Formula, System, Theory, Remark, "Rice-Wang ΔW_sep per solute, most favorable free-surface site on either side of the fracture (< 0 embrittling) [eV]", "Change in work of separation per area, solute in the most favourable surface site on either side of the fracture [J/m²]"
bcc Mo Σ3 (112)[1-10] symmetric tilt grain boundary containing W solute, 1 solute atom per 0.73 nm², DFT (r2SCAN), only its sign was checked against measurements, 0.00, 0.00